DFT results

Q: What does transition-state theory on optB88-vdW//r2SCAN+rVV10 give for the reaction Ru(tmm)(CO)3 → Ru(tmm)(CO)2* + CO* (Ru(tmm)(CO)3 = tricarbonyl(trimethylenemethane)ruthenium) at a full inhibitor layer of phenol (bound by phenol → C6H5O* + ½ H2; 2.5 per nm²), less one molecule per cell, on bare (0001) face of ruthenium (1.57 nm² periodic slab, gas held at 10 Pa) (remark: not checked against measurements; with estimated vibrations)?
A: The activation energy of the reaction from the adsorbed state, from the local Arrhenius slope at 250 °C is 0.32 eV, the log k (base 10, k in s⁻¹) for the surface reaction from the adsorbed state at 250 °C is 10.0, the log10 of the backward rate constant (s⁻¹) at 250 °C is 11.5 and the log10 of the forward rate per site in s⁻¹ at 250 °C, ignoring the reverse reaction is 4.2.

Q: What does transition-state theory on ωB97M-V//r2SCAN+rVV10 give for the reaction C2H5O* + H2O → EtOH + OH* at a full inhibitor layer of ethanol (bound by EtOH + OH* → C2H5O* + H2O; 4.5 per nm²) on hydroxylated ZrO$_2$($\bar{1}$11) in the monoclinic phase, with 4.5 bridging OH/nm² (1.33 nm² periodic slab, gas held at 10 Pa) (remark: r2SCAN+rVV10 missed its lab check on layers' densities and losses; a lower path may exist)?
A: The activation energy of the reaction from the adsorbed state, from the local Arrhenius slope at 250 °C is 0.94 eV, the log k (base 10, k in s⁻¹) for the surface reaction from the adsorbed state at 250 °C is 3.9, the log10 of the backward rate constant (s⁻¹) at 250 °C is 12.9 and the log10 of the reaction probability per impingement at T = 250 °C is -2.6.

Q: What does transition-state theory on r2SCAN+rVV10 give for the reaction [C7H8N]* + MoCl5 → Cl* + [C7H8N]MoCl4* at a full inhibitor layer of p-toluidine (bound by toluidine → C7H8N* + ½ H2; 5.6 per nm²), less one molecule per cell, on TiN(100) (clean surface) (1.78 nm² periodic slab, gas held at 10 Pa) (remark: not checked against measurements; each molecule is taken to wait as the bound ion; from a constrained structure, not a true saddle; the adsorbed precursor is ionized, so this holds only at about one per cell; the top may be a constrained point on the way into the layer; the top of the way in, as none of the reaction's own was located; with estimated vibrations)?
A: The activation energy of the reaction from the adsorbed state, from the local Arrhenius slope at 400 °C is 1.93 eV, the lg(A/s⁻¹) for the forward reaction of the adsorbed reactant, T = 400 °C is 11.2, the log k (base 10, k in s⁻¹) for the surface reaction from the adsorbed state at 400 °C is -3.3 and the log10 of the forward rate per site in s⁻¹ at 400 °C, ignoring the reverse reaction is -6.1.

Task: estimate the transition-state theory on r2SCAN+rVV10 result for the reaction MoH(C5H5)2* + H2 → MoH2(C5H5)2* + H* (with that H on an atom that held the fragment, and then MoC10H12 leaves to the gas) on amorphous Ta2O5 with 4.7 OH per nm², carrying the product of O-H* + MoCp2H2 → O-MoH(C5H5)2* + H2 (1.27 nm² cell, gas at 10 Pa) (remark: not checked against measurements; a lower path may exist; one patch of a glass that a learned potential made; the precursor's own reaction is doubtful; the slab has a lower form).
Answer: activation energy of the reaction from the adsorbed state, from the local Arrhenius slope at 250 °C 1.17 eV, lg(A/s⁻¹) for the forward reaction of the adsorbed reactant, T = 250 °C 11.6, log k (base 10, k in s⁻¹) for the surface reaction from the adsorbed state at 250 °C 0.3, log10 of the backward rate constant (s⁻¹) at 250 °C 1.7 and log10 of the reaction probability per impingement at T = 250 °C -12.7

Q: What does transition-state theory on optB88-vdW//r2SCAN+rVV10 give for the reaction [C6H5N]H* + Al(iBu)3 → [C6H5N]Al(iBu)2* + isobutane (Al(iBu)3 = triisobutylaluminium) at a full inhibitor layer of aniline (bound by aniline → C6H6N* + ½ H2; 2.7 per nm²) on bare (110) face of tungsten (1.48 nm² periodic slab, gas held at 10 Pa) (remark: not checked against measurements; with estimated vibrations)?
A: The activation energy of the reaction from the adsorbed state, from the local Arrhenius slope at 250 °C is 1.16 eV, the log k (base 10, k in s⁻¹) for the surface reaction from the adsorbed state at 250 °C is 1.9, the log10 of the backward rate constant (s⁻¹) at 250 °C is -3.5, the E$_a$,des of the gaseous product at 250 °C (Arrhenius) is 0.77 eV, the lg(k$_{des}$/s⁻¹) for gaseous product desorption, T = 250 °C is 8.9 and the log10 of the reaction probability per impingement at T = 250 °C is -3.1.

Q: What does transition-state theory on optB88-vdW//r2SCAN+rVV10 give for the reaction O-[C2H6ClSi]* + Hf(NMe2)4 → O-Hf(NMe2)3* + [C2H6ClSi]NMe2 (Hf(NMe2)4 = tetrakis(dimethylamido)hafnium) at a full inhibitor layer of dichlorodimethylsilane (bound by SiMe2Cl2 + H* → SiC2H6Cl* + HCl; 3.3 per nm²) on amorphous HfO$_2$ surface bearing 6.7 OH groups per nm² (1.19 nm² periodic slab, gas held at 10 Pa) (remark: not checked against measurements; a higher saddle may lie on the way; an unconfirmed saddle; one patch of a glass that a learned potential made; with estimated vibrations)?
A: The activation energy of the reaction from the adsorbed state, from the local Arrhenius slope at 250 °C is 1.69 eV, the log k (base 10, k in s⁻¹) for the surface reaction from the adsorbed state at 250 °C is -5.6, the log10 of the backward rate constant (s⁻¹) at 250 °C is 12.8 and the log10 of the reaction probability per impingement at T = 250 °C is -16.3.

Task: estimate the transition-state theory on rev-vdW-DF2//r2SCAN+rVV10 result for the reaction Si-H* + RuO4 → Si-(RuO4·H)* on dimerized Si(100)-(2×1) slab bearing one NH$_2$ per dimer along one side of the row and one H per dimer along the other (1.18 nm² periodic slab, gas held at 10 Pa) (remark: this method missed its lab check on sticking probabilities; a lower path may exist; a lower, reacted state exists; an electron probably moves on adsorption).
Answer: activation energy of the reaction from the adsorbed state, from the local Arrhenius slope at 250 °C 0.06 eV and log k (base 10, k in s⁻¹) for the surface reaction from the adsorbed state at 250 °C 11.4

Q: What does transition-state theory on r2SCAN+rVV10 give for the reaction Ru(acac)3 → C15H20O6Ru* + H* (by C-H scission; Ru(acac)3 = tris(acetylacetonato)ruthenium) on bare (111) face of platinum (1.67 nm² periodic slab, gas held at 10 Pa) (remark: this method missed its lab check on sticking probabilities; its electronic state is in doubt; the adsorbed molecule has a nearly broken bond)?
A: The activation energy of the reaction from the adsorbed state, from the local Arrhenius slope at 250 °C is 1.19 eV, the lg(A/s⁻¹) for the forward reaction of the adsorbed reactant, T = 250 °C is 11.8 and the log k (base 10, k in s⁻¹) for the surface reaction from the adsorbed state at 250 °C is 0.3.

Q: What does transition-state theory on optB88-vdW//r2SCAN+rVV10 give for the reaction [C8H18O3P]H* + MoCl5 → [C8H18O3P]MoCl4* + HCl at a full inhibitor layer of octylphosphonic acid (bound by OctPO3H2 → OctPO3H2*; 4.5 per nm²) on amorphous Al2O3 with 7.2 OH per nm² (1.11 nm² cell, gas at 10 Pa) (remark: not checked against measurements; from a constrained structure, not a true saddle; one patch of a glass that a learned potential made; the reference layer relaxed to a lower form; the slab has a lower form; with estimated vibrations)?
A: The activation energy of the reaction from the adsorbed state, from the local Arrhenius slope at 400 °C is 2.65 eV, the log k (base 10, k in s⁻¹) for the surface reaction from the adsorbed state at 400 °C is -9.5 and the log10 of the reaction probability per impingement at T = 400 °C is -22.5.

Q: What does transition-state theory on optB88-vdW//r2SCAN+rVV10 give for the reaction MoCl5 → MoCl4* + Cl* at a full inhibitor layer of (dimethylamino)dimethyl(octyl)silane (bound by SiMe2(nOct)(NMe2) → SiC12H28N* + ½ H2; 2.6 per nm²) on bare Mo(110) (1.54 nm² cell, gas at 10 Pa) (remark: not checked against measurements; each molecule is taken to wait as the bound ion; from a constrained structure, not a true saddle; the adsorbed precursor is ionized, so this holds only at about one per cell; with estimated vibrations)?
A: The activation energy of the reaction from the adsorbed state, from the local Arrhenius slope at 400 °C is 1.68 eV, the log k (base 10, k in s⁻¹) for the surface reaction from the adsorbed state at 400 °C is -0.6 and the log10 of the forward rate per site in s⁻¹ at 400 °C, ignoring the reverse reaction is -0.6.

Q: What does transition-state theory on ωB97M-V//r2SCAN+rVV10 give for the reaction O-H* + NiCp2 → O-Ni(C5H5)* + CpH (NiCp2 = bis(cyclopentadienyl)nickel) on amorphous SiO$_2$ with a methylated surface, used as a model of SiOCH, having 2.8 Si-CH$_3$ and 1.4 OH per square nanometer (1.45 nm² periodic slab, gas held at 10 Pa) (remark: r2SCAN+rVV10 missed its lab check on sticking probabilities; one patch of a glass that a learned potential made; the slab may have a lower form)?
A: The activation energy of the reaction from the adsorbed state, from the local Arrhenius slope at 250 °C is 0.87 eV, the log k (base 10, k in s⁻¹) for the surface reaction from the adsorbed state at 250 °C is 3.5, the log10 of the backward rate constant (s⁻¹) at 250 °C is 7.6 and the log10 of the reaction probability per impingement at T = 250 °C is -7.4.

Task: estimate the transition-state theory on ωB97M-V//r2SCAN+rVV10 result for the reaction O-H* + HfCl4 → O-HfCl3* + HCl at a full inhibitor layer of (dimethylamino)trimethylsilane (bound by SiMe3(NMe2) + H* → SiC3H9* + C2H7N; 3.3 per nm²), less one molecule per cell, on Si$_{0.5}$Ge$_{0.5}$(100) with Si-OH and Ge-H on every dimer, zigzagging between the two sides of the row (1.22 nm² periodic slab, gas held at 10 Pa) (remark: not checked against measurements; one random arrangement of the alloy; with estimated vibrations).
Answer: activation energy of the reaction from the adsorbed state, from the local Arrhenius slope at 250 °C 0.97 eV, log k (base 10, k in s⁻¹) for the surface reaction from the adsorbed state at 250 °C 3.8, log10 of the backward rate constant (s⁻¹) at 250 °C 10.1 and log10 of the reaction probability per impingement at T = 250 °C -1.3